Relaxed structures from a DFT study of H2 adsorbed on Rh(211) precovered with 7.5 O per nm²

They can include metastable forms and reference structures, such as a clean host or a free molecule. Learned potentials proposed many of the starting structures, and made any amorphous part.

A slab (H2O8Rh72), relaxed in rev-vdW-DF2 with the first 36 atoms held:
82
Lattice="10.4379 0 0 -2.0876 10.227 0 0 0 22.5" pbc="T T F"
Rh 9.394 0.852 6
Rh 7.307 2.557 6
Rh 5.219 4.261 6
Rh 3.131 5.966 6
Rh 1.044 7.67 6
Rh -1.044 9.375 6
Rh 3.479 0 6.778
Rh 1.392 1.704 6.778
Rh -0.696 3.409 6.778
Rh 7.654 5.114 6.778
Rh 5.567 6.818 6.778
Rh 3.479 8.523 6.778
Rh 5.915 0.852 7.556
Rh 3.827 2.557 7.556
Rh 1.74 4.261 7.556
Rh -0.348 5.966 7.556
Rh 8.002 7.67 7.556
Rh 5.915 9.375 7.556
Rh 0 0 8.334
Rh 8.35 1.704 8.334
Rh 6.263 3.409 8.334
Rh 4.175 5.114 8.334
Rh 2.088 6.818 8.334
Rh 0 8.523 8.334
Rh 2.436 0.852 9.112
Rh 0.348 2.557 9.112
Rh 8.698 4.261 9.112
Rh 6.611 5.966 9.112
Rh 4.523 7.67 9.112
Rh 2.436 9.375 9.112
Rh 6.959 0 9.89
Rh 4.871 1.704 9.89
Rh 2.783 3.409 9.89
Rh 0.696 5.114 9.89
Rh -1.392 6.818 9.89
Rh 6.959 8.523 9.89
Rh 3.13 5.949 10.629
Rh 1.055 7.677 10.603
Rh -1.047 9.363 10.617
Rh 9.393 0.825 10.672
Rh 7.313 2.543 10.686
Rh 5.207 4.249 10.704
Rh 3.47 0.008 11.414
Rh 1.376 1.692 11.385
Rh 7.645 5.112 11.418
Rh 5.553 6.796 11.416
Rh 3.485 8.524 11.416
Rh 9.712 3.381 11.481
Rh 5.904 0.878 12.176
Rh 3.842 2.548 12.196
Rh 1.725 4.269 12.169
Rh -0.335 5.967 12.199
Rh 8.007 7.643 12.172
Rh 5.884 9.375 12.153
Rh 2.085 6.873 12.894
Rh 0.052 8.51 12.877
Rh -2.03 10.125 13.006
Rh 8.426 1.627 13.117
Rh 6.251 3.389 13.082
Rh 4.088 5.125 13.092
Rh 2.405 0.821 13.726
Rh 0.352 2.536 13.747
Rh 4.485 7.673 13.73
Rh 2.392 9.357 13.717
Rh 8.733 4.239 13.803
Rh 6.586 6.009 13.867
Rh 6.82 0.007 14.636
Rh 4.835 1.67 14.561
Rh 2.705 3.3 14.578
Rh 0.96 5.342 14.621
Rh -1.214 7.104 14.612
Rh 6.838 8.603 14.598
O 6.965 4.239 14.713
O 2.94 5.21 14.818
O -1.687 9.005 14.763
O 8.614 0.546 14.863
O 1.549 1.834 15.204
O 5.663 7.162 15.245
O -0.859 5.319 15.283
O 2.973 10.074 15.453
H 4.386 2.801 15.837
H 5.252 2.537 15.979

A slab (H2O8Rh72), relaxed in rev-vdW-DF2 with the first 36 atoms held:
82
Lattice="10.4379 0 0 -2.0876 10.227 0 0 0 22.5" pbc="T T F"
Rh 9.394 0.852 6
Rh 7.307 2.557 6
Rh 5.219 4.261 6
Rh 3.131 5.966 6
Rh 1.044 7.67 6
Rh -1.044 9.375 6
Rh 3.479 0 6.778
Rh 1.392 1.704 6.778
Rh -0.696 3.409 6.778
Rh 7.654 5.114 6.778
Rh 5.567 6.818 6.778
Rh 3.479 8.523 6.778
Rh 5.915 0.852 7.556
Rh 3.827 2.557 7.556
Rh 1.74 4.261 7.556
Rh -0.348 5.966 7.556
Rh 8.002 7.67 7.556
Rh 5.915 9.375 7.556
Rh 0 0 8.334
Rh 8.35 1.704 8.334
Rh 6.263 3.409 8.334
Rh 4.175 5.114 8.334
Rh 2.088 6.818 8.334
Rh 0 8.523 8.334
Rh 2.436 0.852 9.112
Rh 0.348 2.557 9.112
Rh 8.698 4.261 9.112
Rh 6.611 5.966 9.112
Rh 4.523 7.67 9.112
Rh 2.436 9.375 9.112
Rh 6.959 0 9.89
Rh 4.871 1.704 9.89
Rh 2.783 3.409 9.89
Rh 0.696 5.114 9.89
Rh -1.392 6.818 9.89
Rh 6.959 8.523 9.89
Rh 5.221 4.243 10.628
Rh -1.042 9.356 10.628
Rh 9.394 0.822 10.678
Rh 7.328 2.536 10.665
Rh 3.132 5.936 10.678
Rh 1.066 7.649 10.665
Rh 3.465 0.006 11.428
Rh 1.375 1.693 11.39
Rh 7.64 5.12 11.428
Rh 5.55 6.807 11.39
Rh 9.722 3.376 11.456
Rh 3.46 8.489 11.456
Rh 5.904 0.87 12.171
Rh 3.828 2.56 12.156
Rh 1.703 4.272 12.157
Rh -0.358 5.983 12.171
Rh 8.003 7.673 12.156
Rh 5.879 9.386 12.157
Rh 6.324 3.397 12.935
Rh 0.061 8.51 12.935
Rh 4.27 5.041 13.014
Rh -1.993 10.154 13.015
Rh 8.396 1.662 13.114
Rh 2.133 6.775 13.114
Rh 0.338 2.592 13.745
Rh 8.629 4.263 13.725
Rh 4.513 7.705 13.745
Rh 2.365 9.377 13.726
Rh 2.432 0.929 13.757
Rh 6.607 6.043 13.757
Rh 4.839 2.011 14.632
Rh 2.616 3.583 14.621
Rh -1.424 7.125 14.633
Rh 6.792 8.697 14.621
Rh 6.757 0.183 14.654
Rh 0.495 5.296 14.654
O 8.608 0.537 14.847
O 4.58 3.937 14.767
O 2.346 5.65 14.847
O -1.683 9.05 14.769
O 1.553 2.012 15.2
O 5.727 7.127 15.2
O 4.941 0.163 15.335
O 9.118 5.276 15.335
H 6.24 4.615 16.921
H 6.923 4.442 17.185

A slab (H2O8Rh72), relaxed in rev-vdW-DF2 with the first 36 atoms held:
82
Lattice="10.4379 0 0 -2.0876 10.227 0 0 0 22.5" pbc="T T F"
Rh 9.394 0.852 6
Rh 7.307 2.557 6
Rh 5.219 4.261 6
Rh 3.131 5.966 6
Rh 1.044 7.67 6
Rh -1.044 9.375 6
Rh 3.479 0 6.778
Rh 1.392 1.704 6.778
Rh -0.696 3.409 6.778
Rh 7.654 5.114 6.778
Rh 5.567 6.818 6.778
Rh 3.479 8.523 6.778
Rh 5.915 0.852 7.556
Rh 3.827 2.557 7.556
Rh 1.74 4.261 7.556
Rh -0.348 5.966 7.556
Rh 8.002 7.67 7.556
Rh 5.915 9.375 7.556
Rh 0 0 8.334
Rh 8.35 1.704 8.334
Rh 6.263 3.409 8.334
Rh 4.175 5.114 8.334
Rh 2.088 6.818 8.334
Rh 0 8.523 8.334
Rh 2.436 0.852 9.112
Rh 0.348 2.557 9.112
Rh 8.698 4.261 9.112
Rh 6.611 5.966 9.112
Rh 4.523 7.67 9.112
Rh 2.436 9.375 9.112
Rh 6.959 0 9.89
Rh 4.871 1.704 9.89
Rh 2.783 3.409 9.89
Rh 0.696 5.114 9.89
Rh -1.392 6.818 9.89
Rh 6.959 8.523 9.89
Rh 3.129 5.957 10.623
Rh 1.048 7.678 10.6
Rh -1.053 9.37 10.625
Rh 9.388 0.835 10.691
Rh 7.313 2.562 10.658
Rh 5.203 4.251 10.693
Rh 3.477 0.005 11.412
Rh 1.375 1.687 11.406
Rh -0.692 3.408 11.426
Rh 7.651 5.114 11.428
Rh 5.549 6.797 11.403
Rh 3.475 8.529 11.413
Rh 5.923 0.884 12.169
Rh 3.835 2.533 12.186
Rh 1.717 4.263 12.186
Rh -0.352 5.963 12.231
Rh 8.013 7.649 12.181
Rh 5.886 9.376 12.171
Rh 2.075 6.873 12.881
Rh 0.069 8.527 12.892
Rh 8.322 1.649 13.067
Rh 6.214 3.382 13.061
Rh 4.072 5.117 13.072
Rh 8.37 10.123 13.065
Rh 2.418 0.812 13.721
Rh 4.477 7.647 13.709
Rh 2.407 9.352 13.732
Rh 0.342 2.502 13.821
Rh 6.563 5.977 13.824
Rh 8.697 4.255 13.934
Rh 4.832 10.166 14.479
Rh 4.887 1.651 14.566
Rh 2.742 3.282 14.582
Rh 1.004 5.396 14.644
Rh -1.188 7.164 14.637
Rh 6.824 8.503 14.563
O 9.038 2.445 14.721
O 6.855 4.262 14.708
O 2.97 5.191 14.82
O -1.787 9.055 14.82
O 1.636 1.81 15.236
O 5.618 7.113 15.238
O -0.801 5.401 15.333
O 3.125 10.089 15.443
H 4.447 2.803 15.829
H 5.297 2.507 15.993

A slab (H2O8Rh72), relaxed in rev-vdW-DF2 with the first 36 atoms held:
82
Lattice="10.4379 0 0 -2.0876 10.227 0 0 0 22.5" pbc="T T F"
Rh 9.394 0.852 6
Rh 7.307 2.557 6
Rh 5.219 4.261 6
Rh 3.131 5.966 6
Rh 1.044 7.67 6
Rh -1.044 9.375 6
Rh 3.479 0 6.778
Rh 1.392 1.704 6.778
Rh -0.696 3.409 6.778
Rh 7.654 5.114 6.778
Rh 5.567 6.818 6.778
Rh 3.479 8.523 6.778
Rh 5.915 0.852 7.556
Rh 3.827 2.557 7.556
Rh 1.74 4.261 7.556
Rh -0.348 5.966 7.556
Rh 8.002 7.67 7.556
Rh 5.915 9.375 7.556
Rh 0 0 8.334
Rh 8.35 1.704 8.334
Rh 6.263 3.409 8.334
Rh 4.175 5.114 8.334
Rh 2.088 6.818 8.334
Rh 0 8.523 8.334
Rh 2.436 0.852 9.112
Rh 0.348 2.557 9.112
Rh 8.698 4.261 9.112
Rh 6.611 5.966 9.112
Rh 4.523 7.67 9.112
Rh 2.436 9.375 9.112
Rh 6.959 0 9.89
Rh 4.871 1.704 9.89
Rh 2.783 3.409 9.89
Rh 0.696 5.114 9.89
Rh -1.392 6.818 9.89
Rh 6.959 8.523 9.89
Rh 9.384 0.857 10.628
Rh 5.209 4.261 10.63
Rh 7.279 2.566 10.661
Rh 3.105 5.972 10.675
Rh 1.017 7.677 10.676
Rh -1.068 9.383 10.663
Rh 1.393 1.692 11.418
Rh 9.737 3.404 11.419
Rh 7.633 5.1 11.432
Rh 5.569 6.793 11.421
Rh 1.383 10.207 11.435
Rh 3.469 8.488 11.456
Rh 8.007 7.655 12.143
Rh 5.937 0.843 12.154
Rh 3.845 2.551 12.177
Rh 1.758 4.253 12.153
Rh -0.328 5.941 12.164
Rh 5.912 9.374 12.158
Rh 8.334 1.765 12.93
Rh 4.147 5.148 12.944
Rh 10.362 0.068 13.003
Rh -0.076 8.604 13.032
Rh 6.213 3.425 13.051
Rh 2.041 6.858 13.11
Rh 0.359 2.554 13.709
Rh 8.726 4.199 13.734
Rh 2.502 9.355 13.723
Rh 2.46 0.843 13.795
Rh 6.68 5.938 13.842
Rh 4.565 7.644 13.751
Rh 7.211 0.038 14.597
Rh 5.013 1.612 14.616
Rh 3.024 3.373 14.598
Rh 0.901 4.963 14.632
Rh -1.193 6.665 14.65
Rh 7.185 8.427 14.657
O 9.143 0.188 14.777
O 4.987 3.551 14.768
O -1.233 8.608 14.835
O 0.889 6.836 14.874
O 8.026 5.239 15.234
O 5.796 7.14 15.208
H 1.817 0.217 15.309
O 1.217 3.207 15.379
O 3.311 10.095 15.367
H 2.462 0.734 15.545

A slab (H2O8Rh72), relaxed in rev-vdW-DF2 with the first 36 atoms held:
82
Lattice="10.4379 0 0 -2.0876 10.227 0 0 0 22.5" pbc="T T F"
Rh 9.394 0.852 6
Rh 7.307 2.557 6
Rh 5.219 4.261 6
Rh 3.131 5.966 6
Rh 1.044 7.67 6
Rh -1.044 9.375 6
Rh 3.479 0 6.778
Rh 1.392 1.704 6.778
Rh -0.696 3.409 6.778
Rh 7.654 5.114 6.778
Rh 5.567 6.818 6.778
Rh 3.479 8.523 6.778
Rh 5.915 0.852 7.556
Rh 3.827 2.557 7.556
Rh 1.74 4.261 7.556
Rh -0.348 5.966 7.556
Rh 8.002 7.67 7.556
Rh 5.915 9.375 7.556
Rh 0 0 8.334
Rh 8.35 1.704 8.334
Rh 6.263 3.409 8.334
Rh 4.175 5.114 8.334
Rh 2.088 6.818 8.334
Rh 0 8.523 8.334
Rh 2.436 0.852 9.112
Rh 0.348 2.557 9.112
Rh 8.698 4.261 9.112
Rh 6.611 5.966 9.112
Rh 4.523 7.67 9.112
Rh 2.436 9.375 9.112
Rh 6.959 0 9.89
Rh 4.871 1.704 9.89
Rh 2.783 3.409 9.89
Rh 0.696 5.114 9.89
Rh -1.392 6.818 9.89
Rh 6.959 8.523 9.89
Rh 7.288 2.554 10.628
Rh 1.026 7.668 10.628
Rh 9.365 0.847 10.678
Rh 5.194 4.278 10.664
Rh 3.102 5.96 10.678
Rh -1.069 9.392 10.664
Rh 9.735 3.39 11.39
Rh 7.664 5.101 11.428
Rh 3.472 8.504 11.39
Rh 1.401 10.214 11.428
Rh 1.363 1.679 11.455
Rh 5.538 6.792 11.456
Rh 5.918 0.854 12.156
Rh 3.847 2.55 12.171
Rh 1.758 4.228 12.157
Rh -0.345 5.967 12.156
Rh 8.022 7.663 12.171
Rh 5.933 9.341 12.157
Rh 6.239 3.467 12.934
Rh -0.024 8.581 12.935
Rh 8.26 1.783 13.015
Rh 1.997 6.897 13.016
Rh 10.387 0.036 13.113
Rh 4.124 5.15 13.114
Rh 2.452 0.783 13.725
Rh 0.384 2.554 13.743
Rh 6.627 5.897 13.726
Rh 4.559 7.667 13.745
Rh 8.775 4.273 13.757
Rh 2.512 9.387 13.757
Rh 5.182 1.736 14.633
Rh 0.901 4.984 14.622
Rh -1.082 6.849 14.633
Rh 5.075 10.097 14.621
Rh 3.005 3.248 14.653
Rh 7.179 8.361 14.653
O 9.241 0.019 14.846
O 7.12 1.864 14.771
O 2.98 5.132 14.847
O 0.856 6.978 14.77
O -0.427 3.628 15.2
O 3.748 8.741 15.2
O 3.35 1.465 15.333
O 7.524 6.579 15.334
H 0.37 0.94 16.867
H 1.05 0.901 17.188

A slab (H2O8Rh72), relaxed in rev-vdW-DF2 with the first 36 atoms held:
82
Lattice="10.4379 0 0 -2.0876 10.227 0 0 0 22.5" pbc="T T F"
Rh 9.394 0.852 6
Rh 7.307 2.557 6
Rh 5.219 4.261 6
Rh 3.131 5.966 6
Rh 1.044 7.67 6
Rh -1.044 9.375 6
Rh 3.479 0 6.778
Rh 1.392 1.704 6.778
Rh -0.696 3.409 6.778
Rh 7.654 5.114 6.778
Rh 5.567 6.818 6.778
Rh 3.479 8.523 6.778
Rh 5.915 0.852 7.556
Rh 3.827 2.557 7.556
Rh 1.74 4.261 7.556
Rh -0.348 5.966 7.556
Rh 8.002 7.67 7.556
Rh 5.915 9.375 7.556
Rh 0 0 8.334
Rh 8.35 1.704 8.334
Rh 6.263 3.409 8.334
Rh 4.175 5.114 8.334
Rh 2.088 6.818 8.334
Rh 0 8.523 8.334
Rh 2.436 0.852 9.112
Rh 0.348 2.557 9.112
Rh 8.698 4.261 9.112
Rh 6.611 5.966 9.112
Rh 4.523 7.67 9.112
Rh 2.436 9.375 9.112
Rh 6.959 0 9.89
Rh 4.871 1.704 9.89
Rh 2.783 3.409 9.89
Rh 0.696 5.114 9.89
Rh -1.392 6.818 9.89
Rh 6.959 8.523 9.89
Rh 7.287 2.556 10.622
Rh 1.028 7.669 10.623
Rh 9.364 0.848 10.668
Rh 5.188 4.277 10.66
Rh 3.1 5.961 10.677
Rh -1.069 9.394 10.66
Rh 9.736 3.391 11.387
Rh 7.666 5.103 11.423
Rh 3.471 8.506 11.393
Rh 1.401 10.211 11.438
Rh 1.368 1.676 11.458
Rh 5.538 6.793 11.453
Rh 5.92 0.857 12.156
Rh 3.842 2.53 12.195
Rh 1.762 4.228 12.157
Rh -0.341 5.97 12.155
Rh 8.018 7.659 12.166
Rh 5.927 9.342 12.152
Rh 6.246 3.471 12.914
Rh -0.03 8.568 12.915
Rh 8.269 1.788 13.003
Rh 1.998 6.908 13.02
Rh 10.366 0.028 13.077
Rh 4.127 5.155 13.099
Rh 0.377 2.56 13.737
Rh 6.629 5.892 13.721
Rh 4.562 7.669 13.744
Rh 2.411 0.754 13.804
Rh 8.773 4.272 13.753
Rh 2.538 9.411 13.767
Rh 3.038 3.269 14.642
Rh 0.907 4.989 14.616
Rh -1.086 6.837 14.628
Rh 7.176 8.337 14.648
Rh 5.113 10.091 14.636
Rh 5.294 1.794 14.652
O 7.23 1.847 14.791
O 2.978 5.153 14.841
O 0.852 6.992 14.767
O 7.194 10.221 14.847
O -0.422 3.635 15.198
O 3.77 8.748 15.206
O 3.483 1.521 15.299
O 7.522 6.559 15.339
H -0.352 9.819 15.521
H 1.309 0.234 15.617

A slab (O8Rh72), relaxed in rev-vdW-DF2 with the first 36 atoms held:
80
Lattice="10.4379 0 0 -2.0876 10.227 0 0 0 22.5" pbc="T T F"
Rh 9.394 0.852 6
Rh 7.307 2.557 6
Rh 5.219 4.261 6
Rh 3.131 5.966 6
Rh 1.044 7.67 6
Rh -1.044 9.375 6
Rh 3.479 0 6.778
Rh 1.392 1.704 6.778
Rh -0.696 3.409 6.778
Rh 7.654 5.114 6.778
Rh 5.567 6.818 6.778
Rh 3.479 8.523 6.778
Rh 5.915 0.852 7.556
Rh 3.827 2.557 7.556
Rh 1.74 4.261 7.556
Rh -0.348 5.966 7.556
Rh 8.002 7.67 7.556
Rh 5.915 9.375 7.556
Rh 0 0 8.334
Rh 8.35 1.704 8.334
Rh 6.263 3.409 8.334
Rh 4.175 5.114 8.334
Rh 2.088 6.818 8.334
Rh 0 8.523 8.334
Rh 2.436 0.852 9.112
Rh 0.348 2.557 9.112
Rh 8.698 4.261 9.112
Rh 6.611 5.966 9.112
Rh 4.523 7.67 9.112
Rh 2.436 9.375 9.112
Rh 6.959 0 9.89
Rh 4.871 1.704 9.89
Rh 2.783 3.409 9.89
Rh 0.696 5.114 9.89
Rh -1.392 6.818 9.89
Rh 6.959 8.523 9.89
Rh 3.13 5.948 10.632
Rh 1.055 7.675 10.603
Rh -1.048 9.363 10.617
Rh 9.392 0.826 10.674
Rh 7.316 2.548 10.685
Rh 5.209 4.25 10.705
Rh 1.374 1.69 11.383
Rh 7.647 5.113 11.418
Rh 5.555 6.795 11.416
Rh 3.486 8.518 11.415
Rh 1.385 10.226 11.412
Rh 9.714 3.383 11.482
Rh 5.918 0.877 12.156
Rh 3.839 2.541 12.184
Rh 1.726 4.273 12.168
Rh -0.335 5.964 12.202
Rh 8.005 7.641 12.175
Rh 5.882 9.373 12.155
Rh 2.086 6.88 12.903
Rh 0.046 8.505 12.873
Rh -2.032 10.124 13.011
Rh 8.433 1.631 13.121
Rh 6.249 3.386 13.094
Rh 4.091 5.123 13.091
Rh 2.405 0.807 13.713
Rh 4.485 7.676 13.734
Rh 2.392 9.343 13.726
Rh 0.367 2.539 13.751
Rh 8.736 4.238 13.81
Rh 6.585 6.004 13.872
Rh 4.788 1.658 14.473
Rh 6.808 0.047 14.634
Rh 2.76 3.282 14.561
Rh 0.966 5.331 14.622
Rh -1.216 7.111 14.615
Rh 6.828 8.607 14.601
O 6.966 4.23 14.721
O 2.951 5.182 14.822
O -1.699 9.01 14.768
O 8.608 0.556 14.87
O 1.581 1.836 15.2
O 5.659 7.164 15.245
O -0.853 5.328 15.281
O 2.957 10.175 15.455
